Computed values

compound  symmetry  case  observed  theory  calculated smallest direct gap [eV]
SrTiO₃  R3m  -  SrTiO3 (cubic perovskite): smallest direct gap = 3.75 eV (Γ-Γ)  HSE06 hybrid DFT  3.781
PbS  P6₃mc  (0001)-plane biaxial strain: -2%  unstrained PbS (rocksalt, Fm-3m): smallest direct gap = 0.41 eV (300 K)  DFT-LDA  0.344